Simulation summary

Zr$_6$Ru$_6$OsAl(21-30) slab (R-3) | DFT (r2SCAN) | surface formation energy: 2.56 J/m2
NaTaTe$_2$(20-21) slab (P6$_3$/mmc) | DFT (r2SCAN) (remark: perhaps lowered by a distortion) | surface formation energy: 0.35 J/m2
Pt$_8$Cu$_3$Ag$_5$(01-12) slab (R-3m) | r2SCAN+rVV10 | surface formation energy: 1.71 J/m2
Al$_{15}$Ti$_8$IrO$_{40}$(1-10) slab (P1) | DFT (r2SCAN) | surface formation energy: 1.20 J/m2
Ti2GeSi3 (C2), (130) surface | DFT (r2SCAN) | surface formation energy: 1.70 J/m2
CuAlS$_2$(011) slab (Pna2$_1$) | r2SCAN+rVV10 | surface formation energy: 0.78 J/m2
zinc-blende BSb(210) slab | DFT (r2SCAN) (remark: may be polar) | surface formation energy: 1.31 J/m2
NaBaHfSbO6 (P4/nmm), (102) surface | DFT (r2SCAN) | surface formation energy: 1.48 J/m2
SiHSeF(010) slab (Pm) | r2SCAN+rVV10 | surface formation energy: 0.28 J/m2
Sc$_3$MgCu$_4$(321) slab (Im-3m) | DFT (r2SCAN) | surface formation energy: 1.41 J/m2
elpasolite Cs2NaScBr6 (Fm-3m), (331) surface | r2SCAN+rVV10 (remark: perhaps lowered by a distortion) | surface formation energy: 0.32 J/m2
Ag$_4$Co$_3$ReTe$_{16}$(011) slab (P-1) | r2SCAN+rVV10 | surface formation energy: 0.57 J/m2
MoIr$_5$Pt$_3$(011) slab (Imm2) | DFT (r2SCAN) | surface formation energy: 2.37 J/m2
TiCr2 (Fd-3m), (311) surface, no spin | DFT (r2SCAN) | surface formation energy: 3.21 J/m2
Ga$_2$Al$_2$GeSb$_2$Te(31-1) slab (C2) | r2SCAN+rVV10 (remark: may be polar) | surface formation energy: 0.77 J/m2
LiBe$_2$BO$_4$(010) slab (Pnma) | DFT (r2SCAN) | surface formation energy: 0.96 J/m2
silica sodalite (SiO2) (Im-3m), (111) surface | DFT (r2SCAN) (remark: may be polar) | surface formation energy: 2.24 J/m2 [observed: SiO2 (phase not stated): mean surface energy = 0.2577 J/m² (powder, filler surface in air, sum of dispersion and polar components, gravimetric wetting measurement)]
As$_2$P$_2$S$_7$(11-1) slab (P2$_1$/c) | r2SCAN+rVV10 | surface formation energy: 0.16 J/m2
Rh$_2$MnSi(211) slab (Fm-3m) | DFT (r2SCAN) | surface formation energy: 1.96 J/m2
TaNi2Ru (Cmcm), (001) surface | DFT (r2SCAN) | surface formation energy: 2.57 J/m2
Cr3MoO6 (R3), (01-15) surface | r2SCAN+U | surface formation energy: 2.12 J/m2
Y$_3$CTe(100) slab (Pm-3m) | r2SCAN+rVV10 | surface formation energy: 0.75 J/m2
NdFe2Si2 (I4/mmm), (001) surface | DFT (r2SCAN) | surface formation energy: 1.79 J/m2
tetragonal BaNi$_2$As$_2$(103) slab (I4/mmm), nonmagnetic calculation | DFT (r2SCAN) | surface formation energy: 0.59 J/m2